DFT results

[HSE] MgCu6Zn6 (P6/mmm), neutral Zn vacancy (6-fold site), 39-atom cell: density of states within about 0.4 eV of the Fermi level = 0.239 states/eV per atom
[GGA-PBEsol] tetragonal MgCu2SnTe4 (P-42m), Cd substitutional on Cu, 25% Cd: density of states within about 0.4 eV of the Fermi level = 0.200 states/eV per atom
[PBEsol+SOC] CaAu7 (Fm-3m), neutral Au vacancy (next to 12 Au), 32-atom cell: density of states within about 0.4 eV of the Fermi level = 0.356 states/eV per atom
[HSE] trigonal Mg3PdGa2Al3 (P31m), neutral Ga monovacancy, 27-atom cell: density of states within about 0.4 eV of the Fermi level = 0.295 states/eV per atom
[SOGGA11] Zr6AuAg (I4/mmm): density of states within about 0.4 eV of the Fermi level = 0.868 states/eV per atom
[HSE] trigonal ZrNbCN (P3m1), Hf substitutional on Zr (site 3 of 3), 8.33% Hf: density of states within about 0.4 eV of the Fermi level = 0.191 states/eV per atom
[r²SCAN] Y8Bi2Te3S3 (C2/m): density of states within about 0.4 eV of the Fermi level = 0.396 states/eV per atom, energy of mixing from Y4BiTe3 and Y4BiS3 in the Cmmm structure = 64.96 meV/atom
[optPBE-vdW] AuSn3 (C2), neutral Sn vacancy (14-fold site), 32-atom cell: density of states within about 0.4 eV of the Fermi level = 0.437 states/eV per atom
[r2SCAN+SOC] La12Y3Sc (P4/mmm), neutral La vacancy (site 3 of 5), 32-atom cell: density of states within about 0.4 eV of the Fermi level = 1.412 states/eV per atom
[HSE] tetragonal VRu2Si (P4/mmm), Ta substitutional on vanadium, 1 in 8: density of states within about 0.4 eV of the Fermi level = 0.094 states/eV per atom, spin polarisation near the Fermi level = 70.75 %, largest spin moment on one atom = 1.491 μB
[HSE12s] rhombohedral Ti3Ni4 (R-3), Fe substitutional on Ni (8-fold site), 1 in 16: density of states within about 0.4 eV of the Fermi level = 0.509 states/eV per atom
[BLYP] pyrochlore Lu2Ir2O7: density of states within about 0.4 eV of the Fermi level = 0.459 states/eV per atom